{"formula": "tetragonal TiAgAl₂", "sg": "P4mm, #99", "xc": "DFT (PBEsol)", "electronic density of states near the Fermi level (within about 0.2 eV) [states/eV per atom]": 0.522, "average v_F [10⁵ m/s]": 3.931, "modulus of rigidity (Hill average) [GPa]": 34.78, "VRH-averaged elastic modulus E [GPa]": 94.19, "stiffness matrix element C11 [GPa]": 156.5, "stiffness matrix element C12 [GPa]": 74.95}